Calculated properties

| crystal | symmetry | case | functional | remark | result |
|---|---|---|---|---|---|
| amorphous indium zinc oxide with an atomic In:Zn ratio of 2:1 | - | O atom (bonded to 2 In and 2 Zn at 1.94 to 2.17 Å), pristine structure from quench run 8 | r2SCAN | such values missed their lab check; a learned potential made the glass | quadrupole coupling C_Q of ¹⁷O 2.19 MHz; field-gradient asymmetry η 0.17 |
| a-InGaZnO4 functionalized with OH at 6.9 groups/nm² | - | surface O atom (bonded to Ga and In; 1.2 Å below the adsorbate-free surface's top heavy atom) beside the adsorbed product of the step O-H* + O-AlMe(OiPr)* → (O)2Al(OiPr)* + CH4 (earlier: AlMe2(OiPr) monomer binds at O-H and loses Me as CH4), coverage 0.86 × 10¹⁴ cm⁻² | r2SCAN on r2SCAN+rVV10 geometries | one small patch, and a learned potential made the glass; the surface is metastable, as it has a lower form; the product may have lower forms | Bader charge of O (ground state) -1.23 e; Bader charge of O (with the core hole, counting its charge) -0.75 e |
| adsorbate-free Rh(111) surface | - | ordered monolayer of the sulfonic acid C18H38O3S (R-SO3H → RSO3* + ½ H2, R = octadecyl), packing density 4.02 molecules/nm², 1 per supercell | r2SCAN+rVV10 on rev-vdW-DF2 geometries | not checked against measurements | reaction energy per molecule (from the uncoated surface and the gas, negative if favourable) -2.97 eV; work function of the uncoated surface 5.24 eV |
| the gas-phase silylation TaBr5 + Si2Cl6 → Ta(SiCl3)Br4 + SiBrCl3 | - | - | r2SCAN-D4//ωB97X-D3(BJ) | not checked against measurements; an atom bridges the metal and another atom in the product | reaction enthalpy at 298 K 40.4 kJ/mol |
| reaction Hf(CH3O)(MeCp)2(CH3)(g) + 2 SiH2I2(g) → HfSi(s) + 2 cyclo[C(CH2)CHCHCHCH](g) + SiI4(g) + HCHO(g) + 3 H2(g) + CH4(g) | - | - | RPBE//rev-vdW-DF2 | this method missed its lab check, putting depositions too far uphill | electronic reaction energy 4.12 eV; reaction free energy with each gas at 1 bar (200 °C) 0.59 eV; reaction free energy with each gas at 1 bar (300 °C) -0.04 eV; reaction free energy with each gas at 1 bar (400 °C) -0.66 eV |
| adsorbate-free Si(001)-(2x1) | - | band of the Si-Si stretch of SiH2 bonded to C and Si (mixed with the motion of the slab's own bonds; one mode per cell) at the reacting site after the step SiH3CH3(g) → SiH2CH3* + H* (at the two atoms of one dimer (bare Si and bare Si)), A_cell = 2.4 nm² | r2SCAN+rVV10 | not checked against measurements; the product may have lower forms | infrared intensity (per cell, field normal to the surface) 0.5 km/mol |
| a single Ni adatom at a close-packed step of Ag(100) | - | - | transition-state theory on RPBE with r2SCAN+rVV10's prefactor | the same calculation in r2SCAN+rVV10 missed its lab check on barriers; the adatom is metastable, as it's lower once it enters or rearranges the surface; functionals disagree on its spin | rate per path of descending the step by a hop (25 °C) 0.027 s⁻¹; rate per path of descending the step by a hop (100 °C) 19 s⁻¹; rate per path of descending the step by a hop (250 °C) 35000 s⁻¹; rate per path of descending the step by a hop (400 °C) 2.2e+06 s⁻¹ |
| α-cristobalite SiO2(101) with a single-silanol density of 4.9 nm⁻² | - | band of the Si-O stretch of OH bonded to Si (mixed with the bend of OH bonded to Si; motion of the slab's own bonds; 6 modes per cell) at the reacting site before the step O-H* + Mo(NtBu)2(NMe2)2 → O-Mo(NtBu)2(NMe2)* + HNMe2, A_cell = 1.6 nm² | r2SCAN+rVV10 | such values missed their lab check in r2SCAN+rVV10 | harmonic wavenumber (intensity-weighted mean) 916 cm-1; harmonic wavenumber with D in place of H 880 cm-1 |
| Si0.5Ge0.5(100)-(2×1), with one F on each dimer atom | - | etch step (*Ge)(*GeF)(*Si)SiF + F(g) → (*Ge)(*GeF)SiF2 + *Si• (F• breaking the Si-Si back bond), at a site where one Si atom starts bonded to F at 1.59, Si at 2.36, Ge at 2.39, Ge at 2.47 Å, 1.22 nm² cell | r2SCAN+rVV10 | a structure isn't fully relaxed; its electronic state is in doubt; one random arrangement of the alloy | zero-point correction to the reaction energy (from the separated reactants to the product) 0.05 eV |
| adsorbed CH3OH on Mo(110) with preadsorbed O at 8.0 atoms/nm² | - | lateral cell area: 1.12 nm² | rev-vdW-DF2 | - | net Bader charge on the adsorbate 0.08 e; work function change on adsorption -0.86 eV; highest harmonic wavenumber of the adsorbate 3497 cm-1 |
| monoclinic ZrO2 | - | Pd_Zr defect, spin state with total moment 0 μB for defect charge 0 and 1 μB for defect charge -1 | HSE06 | the host also self-traps holes; such energies were too low in their lab check | vertical emission energy if radiative (hole capture at charge -1) 1.08 eV; vertical photoionization energy (hole release from charge 0) 3.51 eV |
| unsupported (110) slab of rutile TiO2 (space group P42/mnm) containing 6 cation layers | - | 2×1 in-plane supercell, bare slab, 2 La replacing Ti plus 1 O vacancy in a 38 Å² cell, dopants in the film's middle layers | r2SCAN on r2SCAN+rVV10 geometries | not checked against measurements | solution energy (taking up hexagonal La2O3 and giving off rutile TiO2) 0.543 eV per La; magnitude of the change on doping in the vacuum-level step 0.53 eV |
| Pt | #225 | P_i defect, p(PH3) = p(H2) = 1 bar, assuming no compound formation | r2SCAN | not checked against measurements; run without spin, though r2SCAN would give the crystal moments | log10 of the solubility in P atoms per host atom (100 °C) -5.7; log10 of the solubility in P atoms per host atom (400 °C) -3.0 |
| a-In–Ga–Zn–O with cation ratio In:Ga:Zn = 10:1:1 | - | O atom (bonded to 3 In and 1 Ga at 1.90 to 2.29 Å), pristine structure from quench run 5 | r2SCAN | such values missed their lab check; a learned potential made the glass | quadrupole coupling C_Q of ¹⁷O -1.61 MHz; field-gradient asymmetry η 0.78 |
| wurtzite AlN | #186 | S_N-Zr_Al complex, most stable geometry for each charge state | HSE06 | not checked against measurements | transition level above the valence band top at a hydrostatic volume change of -1.5% (+1/0) 4.368 eV; transition level above the valence band top at a hydrostatic volume change of +1.5% (+1/0) 4.339 eV; transition level above the valence band top at -2% biaxial strain in the (001) plane (+1/0) 4.451 eV; transition level above the valence band top at +2% biaxial strain in the (001) plane (+1/0) 4.228 eV; transition level above the valence band top at -1% strain under uniaxial stress along [100] in the most favourable orientation (+1/0) 4.396 eV; transition level above the valence band top at +1% strain under uniaxial stress along [100] in the most favourable orientation (+1/0) 4.350 eV |
| surface reaction MoI4* + SiI3* → MoI3* + SiI4* on the Si-terminated (10-11) surface of hexagonal MoSi2 | - | - | harmonic transition-state theory on optB88-vdW//rev-vdW-DF2 | the same calculation in rev-vdW-DF2 missed its lab check on barriers; the surface itself rearranges | log10 of the backward rate constant in s⁻¹ (300 °C, per site at unit coverages) 6.5 |
| Si3N4(0001) (β phase, NH2: 6.0 nm⁻², NH: 6.0 nm⁻²) | - | N atom (in a molecule with no bond to the surface; bonded to 2 C and Ta; N-C 1.45 Å, N-Ta 2.04 Å; one of 4 alike) of intact adsorbed Ta(NMe2)5, coverage 0.67 × 10¹⁴ cm⁻² | PBEsol ΔSCF on r2SCAN+rVV10 geometries | its lab check passed, but had no case like this | core-level N 1s binding energy (from the vacuum level of the adsorbate-free surface, calibrated to one measured line) 402.10 eV; core-level N 1s binding-energy shift (relative to the substrate's own line) 1.55 eV |
| Nb2O5 glass | - | reaction Nb-O + H2 → Nb-H + H-O of one molecule with one Nb-O bond, in the product state after cleavage of one typical Nb–O bond (length 1.89 Å, Nb–O–Nb angle 139°, Nb center bound to 7 O, departing O to 2 Nb) | r2SCAN+rVV10 | a learned potential made the glass; other bonds change too; reducing the cations instead may be far more favourable; the attacked bond doesn't fully break | distance from the attacked Nb to the leaving O 2.13 Å; distance from the attacked Nb to the molecule's attacking H 1.70 Å; distance from the molecule's attacking H to the transferred H 2.11 Å; distance from the leaving O to the transferred H 0.98 Å |
| Ta4N3 | I4/mmm | Al on Ta's site, vacancy-ordered rock-salt structure, the lowest of the inequivalent sites | r2SCAN | - | Bader charge of Al 2.28 e; magnetic moment of Al 0 μB; relaxation volume -3.2 Å³; shortest Al-N distance 2.04 Å |
| the gas-phase ligand exchange Zr(N(CH3)2)4 + BH3 → ZrH(N(CH3)2)3 + BH2N(CH3)2 | - | - | r2SCAN-D4//ωB97X-D3(BJ) | not checked against measurements | reaction enthalpy at 298 K -74.9 kJ/mol |
| atomic Co adsorbed on Al/Co-terminated CoAl(110) precovered with 2.2 I per nm² | - | lateral cell area: 0.91 nm² | rev-vdW-DF2 | - | net Bader charge on the adsorbate -0.31 e; work function change on adsorption -0.36 eV; highest harmonic wavenumber of the adsorbate 229 cm-1 |
| Zn4SeS3 | P-43m | Cu on Zn's site, an ordered alloy | HSE06 | - | distance from the Cu atom to its nearest neighbour, S (charge 0) 2.31 Å; displacement of the Cu atom from the lattice site (charge 0) 0.07 Å; distance from the Cu atom to its nearest neighbour, S (charge -1) 2.31 Å; displacement of the Cu atom from the lattice site (charge -1) 0.08 Å |
| (100) surface of HfF4 with one extra HfF4 unit | - | reaction HfI3* + F* → HfFI3(g) at the added Hf atom (originally bonded to 6 F), A = 1.52 nm² per surface cell | r2SCAN+rVV10 | not checked against measurements | desorption energy of the etch product 1.83 eV |
| amorphous gallium zinc oxide with an atomic Ga:Zn ratio of 1:2 | - | O atom (bonded to 1 Ga and 2 Zn; 3.66 Å from the defect) at an O vacancy (charge 0; the missing O was bonded to 1 Ga and 3 Zn; nearest metals Zn at 1.5 Å, Ga at 1.7 Å, Zn at 2.2 Å, Zn at 2.2 Å and Zn at 3.3 Å) | r2SCAN | such values missed their lab check; a learned potential made the glass | quadrupole coupling C_Q of ¹⁷O 4.87 MHz; field-gradient asymmetry η 0.28 |
| Mn/Pd(111) (single adatom, B step, triangular microfacet) | - | - | PBEsol | the same calculation in r2SCAN+rVV10 missed its lab check on barriers | hopping barrier on the upper terrace 0.108 eV; hopping barrier along the step's foot 0.327 eV; barrier for descending the step by a hop, from its upper edge 0.705 eV; Ehrlich-Schwoebel barrier by a hop (descent saddle less terrace saddle) 0.659 eV; barrier for descending the step by exchange, from its upper edge 0.231 eV; Ehrlich-Schwoebel barrier by exchange (descent saddle less terrace saddle) 0.185 eV |
| polar Pca2_1 Hf0.5Zr0.5O2(001) slab between the (110) faces of two niobium electrodes shorted together | - | 8 cation planes thick, ordered alloy, bcc Nb strained to fit the film, abrupt single-domain model, polarization counted from cubic fluorite, polarized from bottom to top, with one O moved from the film's outermost layer into the electrode at the bottom interface, one per 79 Å², neutral cell, planes counted from the interface that the polarization points away from | r2SCAN+rVV10 | not checked against measurements | density of states at the Fermi level in cation plane 1 0.14 per eV per cation; density of states at the Fermi level in cation plane 2 0.0087 per eV per cation; density of states at the Fermi level in cation plane 3 0.00080 per eV per cation; density of states at the Fermi level in cation plane 4 0.00010 per eV per cation; density of states at the Fermi level in cation plane 5 0.00017 per eV per cation; density of states at the Fermi level in cation plane 6 0.0020 per eV per cation |
| HfZrO4 | Pc | N on O's site next to Y on Zr's site, polar orthorhombic phase, Hf and Zr in alternate (001) planes, charge +1, spin 1/2, on the O site with 2 Hf and 1 Zr at a mean 2.11 Å, about C1 symmetry, nucleus: O with 1 N at 1.36 Å, 1 Hf at 2.10 Å and 1 Zr at 2.26 Å, 1.36 Å from the atom with the most spin | DD-PBE0 on HSE06 geometries | - | isotropic ¹⁷O hyperfine coupling a -20.2 MHz; axial ¹⁷O hyperfine coupling b (A∥ = a + 2b) -40.3 MHz; quadrupole coupling eQVzz/h of ¹⁷O -10.5 MHz; net spin on the atom (in its Voronoi cell) 0.226 electrons |
| CHOH adsorbed on Ru(10-15) precovered with 0.6 cymene per nm² | - | 1.69 nm² cell, cymene: p-cymene | RPBE//rev-vdW-DF2 | the same calculation in rev-vdW-DF2 missed its lab check on clean surfaces; the search may have missed a lower arrangement of the layer; the clean surface's cell may differ in width | change in adsorption energy from the clean surface (positive if weaker) -0.07 eV |
| bare, unpassivated NiSi(010) (space group No. 62, Pnma setting, b shortest) | - | surface Ni atom (bonded to 5 Si, and to Ta of the adsorbate; 0.2 Å below the adsorbate-free surface's top heavy atom) beside intact adsorbed TaF5, coverage 0.89 × 10¹⁴ cm⁻² | PBEsol ΔSCF on r2SCAN+rVV10 geometries | its lab check passed, but had no case like this; the thin slab distorts; the surface is metastable, as it has a lower form; partly dissociated, with a bond stretched by over 18%; at best metastable, as a reacted form is lower | core-level Ni 2p3/2 binding-energy shift (relative to the substrate's own line) 0.14 eV |
| rhombohedral perovskite LaAlO3 | - | Mg_Al-H_i complex, most stable geometry for each charge state | HSEsol | rough, as the host's stress is far from linear; not checked against measurements | lowest principal value of the elastic dipole (positive if it expands the crystal) (charge 0) 6.0 eV; middle principal value of the elastic dipole (positive if it expands the crystal) (charge 0) 12.0 eV; highest principal value of the elastic dipole (positive if it expands the crystal) (charge 0) 19.3 eV |
| CuCl(110) | - | ligand transfer Cl* + HI → I* + HCl, which hands I to a top Cu atom (originally bonded to 3 Cl), 1.60 nm² cell | r2SCAN+rVV10 | the whole slab distorted, so it may not be the real surface | length of the new I-Cu bond in the product 2.53 Å |
| HfO2 | - | recoiling Hf atom, monoclinic baddeleyite structure, axes a < b < c, β = 99°, bonded to 7 O, 192-atom cell at 0 K, kicked along [-0.66 0.46 -1], 10° from pointing at a bonded neighbour, on a line that passes 0.4 Å from the O atom 2.2 Å ahead, one trajectory after a recoil of 61.6 eV | r2SCAN molecular dynamics | - | distance of the struck atom from its site (at 93.93 fs) 4.07 Å; distance of the struck atom from its site (at 138.92 fs) 4.42 Å; distance of the struck atom from its site (at 207.36 fs) 4.09 Å; distance of the struck atom from its site (at 309.34 fs) 3.79 Å; distance of the struck atom from its site (at 463.69 fs) 3.49 Å; distance of the struck atom from its site (at 694.69 fs) 4.35 Å |